Simulation summary

When the 9R lithium(01-15) surface in R-3m is calculated with DFT (r2SCAN), the surface energy per unit area is 0.49 J m⁻². When AgZn2InTe4 in I-42m is calculated with Boltzmann equation in r²SCAN, the proportion of κ_L due to wave-like phonon tunnelling at 300 K (Boltzmann equation, r2SCAN) is 2.00 %, the r2SCAN Boltzmann-transport lattice thermal conductivity anisotropy (highest/lowest direction) at 300 K is 1.07, the lattice thermal conductivity along the least conductive direction at 300 K (BTE, r2SCAN) is 3.63 W/m-K, the ⟨Γ/ω⟩ (phonon BTE, r2SCAN, 300 K) is 1.70 % and the orientationally averaged κ_lat at 300 K from r2SCAN is 3.8 W/m-K.